DFT results

At the rev-vdW-DF2 on r²SCAN+rVV10 geometries level, the reaction Ta-O + H2O → Ta-OH + H-O of one molecule with one Ta-O bond in a-Ta2O5 (one bond selected for low ETS, r = 1.85 Å, CN(attacked Ta) = 5 O, CN(leaving O) = 2 Ta, θ(Ta–O–Ta) = 134°) (remark: not checked against measurements; a learned potential made the glass; other bonds change too; the search is unsure in glasses with a metal) shows a ΔE(free molecule + empty glass → pre-reaction complex) of -0.89 eV. At the PBEsol ΔSCF on r²SCAN+rVV10 geometries level, a surface O atom (bonded to Si, and to Hf of the adsorbate; 0.2 Å above the adsorbate-free surface's top heavy atom) beside reacted Hf(NEtMe)4 (turned into C12H33HfN4 (with H from the slab, on O)) on Si(100)-(2×1), with one OH and one H on each dimer, and every OH on the same side of the row (coverage 0.42 per nm²) (remark: its lab check passed, but had no case like this; other products may be lower) shows a binding energy Eb of the oxygen 1s level with respect to the vacuum level of the surface without adsorbates (calibrated to one measured line) of 534.75 eV. At the transition-state theory on r²SCAN+rVV10 level, the reaction [C11H19O2]* + MoO2Cl2 → Cl* + [C11H19O2]MoO2Cl at a full inhibitor layer of 2,2,6,6-tetramethyl-3,5-heptanedione (enol) (bound by Hthd + NH2* → C11H19O2* + NH3; 1.7 per nm²) on amorphous Si3N4, surface groups: 4.3 NH2/nm² + 4.3 NH/nm² (at a gas pressure of 10 Pa, in a 1.16 nm² simulation cell) (remark: not checked against measurements; from a constrained structure, not a true saddle; its edge-sharing tetrahedra may be unusually reactive; one patch of a glass that a learned potential made; the final products' energy is unknown; the slab has a lower form; with estimated vibrations) shows a log10 of the net rate per site in s⁻¹ at 250 °C, for this reaction in the absence of competing ones of -29.3, a log10 of the net rate per site in s⁻¹ at 400 °C, for this reaction in the absence of competing ones of -22.9 and a log10 of the net rate per site in s⁻¹ at 550 °C, for this reaction in the absence of competing ones of -18.7. According to B2GP-PLYP-D3(BJ)//ωB97X-D3(BJ), the electron-attachment-induced fragmentation of vapor-phase GeClBr into GeBr⁻ and neutral Cl (remark: not checked against measurements) has a thermodynamic threshold (T = 0 K) of 2.67 eV.